First-principles data

Compound; Space group; Case; Theory; Remark; Energy per atom referenced to the Cm-ordered phase with 44% unlike pairs [meV atom⁻¹]
B2SbAs; Cm, no. 8; Cm atomic arrangement with 50% mixed pairs; HSEsol; doubtful: it includes the strain energy of another functional's geometry; -5.936